Computed values

## reduced-density amorphous InGaZnO4 (ρ = 4.75 g cm⁻³), O atom (bonded to 2 In and 1 Ga; to 3 In and 1 Ga without the defect; 3.29 Å from the defect) at an O vacancy holding one H (charge +1; as H on metal; the missing O was bonded to 2 In, 1 Ga and 1 Zn; nearest metals Zn at 2.1 Å, Ga at 2.2 Å, In at 2.6 Å, In at 2.7 Å and Ga at 3.3 Å)
r²SCAN results
remark: such values missed their lab check; a learned potential made the glass
quadrupole coupling C_Q of ¹⁷O: 2.35 MHz
field-gradient asymmetry η: 0.69

## amorphous Ga2O3, O atom (bonded to 3 Ga; 3.30 Å from the defect) at an O vacancy (charge 0; the missing O was bonded to 3 Ga; nearest metals Ga at 1.2 Å, Ga at 1.9 Å, Ga at 2.5 Å, Ga at 3.3 Å and Ga at 3.4 Å)
LAK on r2SCAN geometries results
remark: such values missed their lab check; a learned potential made the glass; includes a lasting rearrangement of the glass
quadrupole coupling C_Q of ¹⁷O: 5.17 MHz

## amorphous In-Zn mixed oxide with a molar In-to-Zn ratio of 1:5, O atom (bonded to 1 In and 3 Zn; 3.44 Å from the defect) at interstitial H (charge -1; as H on metal; nearest metals Zn at 1.6 Å, Zn at 1.7 Å, Zn at 2.7 Å, Zn at 2.7 Å and Zn at 2.8 Å)
r²SCAN results
remark: such values missed their lab check; a learned potential made the glass; usually not the lowest form at this charge; the sign means little, as η is near 1
quadrupole coupling C_Q of ¹⁷O: -2.75 MHz
field-gradient asymmetry η: 0.90